DFT results

ordered SnS0.5Se0.5, two-dimensional structure; hybrid DFT (HSE06); IP: 4.74 eV
Hf2Pt2Se3S5, two-dimensional structure, isotropic in-plane strain of +3%; AM05; IP: 5.87 eV
NbSi5C3Ge3 [No. 156], biaxially strained by +1.2% in the (0001) plane; DFT (PBE); strain along the (0001) plane normal: -0.969 %
yttrium phosphide [No. 225]; MACE-MPA-0 (machine-learned potential); VRH shear modulus G: 62.25 GPa; Young's modulus (Voigt–Reuss–Hill average): 152.8 GPa; stiffness matrix element C11: 215.4 GPa; stiffness matrix element C12: 32.49 GPa; stiffness matrix element C44: 47.90 GPa; polycrystalline Poisson's ratio ν (Hill average): 0.228
In2GeSiO7 [Cm]; hybrid DFT (HSE06); computed band gap: 4.27 eV
tungsten triselenide [No. 129]; SCAN (remark: doubtful: it includes the strain energy of another functional's geometry); formation energy: 0.24 eV/atom
Pb6Se3TeS2 [No. 3]; DFT (r2SCAN); formation energy: -0.63 eV/atom
MnCu6Fe2F18 [No. 150]; PBE+U; cell volume per atom: 12.7 A^3/atom
Hf3ZrSe8 [P-1]; PET-MAD-S 1.6+D3(BJ) (machine-learned potential); VRH shear modulus G: 22.41 GPa; Young's modulus (Voigt–Reuss–Hill average): 54.77 GPa; Γ-point frequency of the computational cell's topmost phonon branch: 235.4 cm^-1; energy per atom referenced to the C2/m atomic arrangement: 0.063 meV per atom; polycrystalline Poisson's ratio ν (Hill average): 0.222
ordered GaSe0.5S0.5 [No. 160]; PBE+D3(BJ); electron effective mass m*: 0.15 mₑ
BaCaPb2O6 [P4/mmm]; DFT (r2SCAN) (remark: doubtful: it includes the strain energy of another functional's geometry); formation energy: -1.79 eV/atom
PbSnSeTe [R3m]; hybrid DFT (HSE06); computed band gap: 0.39 eV
wurtzite aluminum phosphide [No. 186]; B3PW91; computed band gap: 3.30 eV; vs experiment: AlP (zincblende, F-43m): band gap = 2.45 eV (298 K, indirect)
Al6P4SbAs [Cm]; HSE06@PBE; computed minimum direct band gap: 1.751 eV
WReS4 [No. 187], P = 4.5 GPa; PW91; N(E) within ~0.2 eV of EF: 0.535 states/eV per atom; largest local magnetic moment (spin contribution): 0.000 Bohr magnetons
FeB-type hafnium monosilicide [No. 62], biaxially strained by +1.2% in the (100) plane; DFT (PBEsol); computed band gap: 0.00 eV